Crystal  Case  Method  Remark  Average defect-induced change in the initial-state O 1s binding energy of the same atoms [eV]
a-InGaZnO4 at a low density of 4.75 g/cm³  6 non-hydroxyl O atoms (those within 4 Å of the defect) at interstitial H (charge +1; as a hydroxyl; nearest metals Zn at 2.6 Å, Zn at 2.6 Å and In at 3.1 Å)  r2SCAN  not checked against measurements; a learned potential made the glass; without the cell's charged background, about 0.2 eV higher per unit of positive charge  0.20